DFT results

DFT (r2SCAN) gives an O atom (of a hydroxyl; neighbours Ga at 1.82 Å (which has 4 O), In at 2.24 Å (6 O); H at 1.006 Å; 1.01 Å from the defect) at interstitial H (charge -1; as a hydroxyl; nearest metals Ga at 2.4 Å, In at 2.5 Å, In at 2.6 Å, In at 2.8 Å and Ga at 3.0 Å) in a-InGaZnO4 at a low density of 4.75 g/cm³ (remark: such values missed their lab check; a learned potential made the glass; it may ionize in a larger cell; metals trap two of the electrons, and in HSE06 such forms are almost never as stable as charge +1) a ¹⁷O QCC (C_Q) of 5.41 MHz and a η_Q of 0.77.